Simulation summary

crystal & space group & system & method & remark & result \\
\hline
OH-terminated a-WO$_{3}$ (4.1 OH/nm²) as a model for tungsten native oxide & - & reaction O-H* + HfCl4 → O-HfCl3* + HCl, 1.46 nm² supercell, gas pressure 10 Pa & transition-state theory on ωB97M-V//r²SCAN+rVV10 & r2SCAN+rVV10 missed its lab check on sticking probabilities; one patch of a glass that a learned potential made & Arrhenius activation energy referenced to the adsorbed state at 250 °C 0.43 eV; log10 of the forward rate constant from the adsorbed state (s⁻¹) at 250 °C 8.5; decadic logarithm of the reverse reaction rate constant, k in s⁻¹, at 250 °C 10.0; lg of the reactive collision probability at the surface at 250 °C 0.0 \\
intermetallic CuAl$_{2}$ & I4/mcm, No. 140 & Cu randomly substituted for Al, Al-site fraction 4%, overall site fraction 2.9/100 & DFT-PBEsol & - & N(E$_{F}$) 0.36 states/(eV atom) \\